Calculations on SrMg30FeO32 (P4/mmm) with r2SCAN+U yield a nearest neighbours (Fe–O) of 1.95 Å, a nearest neighbours (Mg–O) of 1.96 Å and a nearest neighbours (Sr–O) of 2.29 Å.
With r2SCAN, we obtain for PdPt3 (Cmmm) a nearest neighbours (Pd–Pd) of 2.77 Å and a nearest neighbours (Pt–Pt) of 2.77 Å.
Calculations on C3H8Cl5N2NaO2Os (P-1, no. 2) with r2SCAN+rVV10 yield a nearest neighbours (Os–Cl) of 2.31 Å and a nearest neighbours (Na–O) of 2.33 Å.
With r2SCAN, we obtain for ZnCuRh2Sc4 (R-3m, no. 166) a nearest neighbours (Sc–Cu) of 2.77 Å, a nearest neighbours (Sc–Rh) of 2.78 Å and a nearest neighbours (Sc–Zn) of 2.83 Å.